First-principles data

Hf3AsPS3 [P-6] | GGA-PBEsol | density of states within about 0.4 eV of the Fermi energy: 0.191 states/eV per atom | highest phonon frequency at q = 0 for the cell used in the calculation: 396.4 cm^-1
TaMoCo6 [P4/mmm] | GGA-PBE | density of states within about 0.4 eV of the Fermi energy: 0.922 states/eV per atom | spin polarization near the Fermi level: -7.54 % | maximum local spin moment: 0.277 μ_B
Si7C4Ge3 [Imm2], N substituting for C (site 1 of 2), 25% N | GGA-PBEsol | density of states within about 0.4 eV of the Fermi energy: 0.219 states/eV per atom
ordered Hf0.2Ti0.8N [R-3m, rhombohedral] | r²SCAN+D3(BJ)-ATM | density of states within about 0.4 eV of the Fermi energy: 0.390 states/eV per atom
SnTiS2Se2 [P3m1, trigonal], substitutional Bi on the Sn site (Bi_Sn), 1 in 4 | optB88-vdW | density of states within about 0.4 eV of the Fermi energy: 0.249 states/eV per atom
ordered Si0.5Sn0.5 [Cm, monoclinic], neutral Sn-site vacancy (V_Sn) (site 5 of 5), 30-atom cell | revPBE+D3(BJ) | density of states within about 0.4 eV of the Fermi energy: 0.192 states/eV per atom
AuPb4 [Ccce] | GGA-PBE (remark: doubtful: the average over energy may be far from the value at the Fermi level itself, and can even change the other way) | density of states within about 0.4 eV of the Fermi energy: 0.497 states/eV per atom
Mg17La2 [R-3m, rhombohedral], substitutional Lu on the La site (Lu_La), 1 in 4 | rev-vdW-DF2 | density of states within about 0.4 eV of the Fermi energy: 0.397 states/eV per atom
NiPtSi2 [P4mm, tetragonal] | GGA-PBEsol | density of states within about 0.4 eV of the Fermi energy: 0.257 states/eV per atom
δ-AuSn [P63/mmc], Sb substituting for Sn, 1 in 16 | GGA-PBE | density of states within about 0.4 eV of the Fermi energy: 0.355 states/eV per atom
ReTaS2Te2 [Imm2, orthorhombic] | GGA-PBEsol | density of states within about 0.4 eV of the Fermi energy: 0.482 states/eV per atom
Ta6CN2 [P312, trigonal] | r²SCAN | density of states within about 0.4 eV of the Fermi energy: 0.291 states/eV per atom